Simulation summary

Within r²SCAN, the Cl-F pair (Cl on Mo's site and F off-centre on a vacant Mo site) in Mo in Im-3m (108-site supercell, 2.53 Å apart, on lattice sites 3.15 Å apart, sharing no host neighbours, F beside 4 Mo) (remark: this method missed its lab check on indium's pairs in Cu and Ag; may include binding to the vacancy beside F; the interaction reaches far, so further shells and periodic images may matter) is found to have a binding energy (positive if they attract) of 1.172 eV.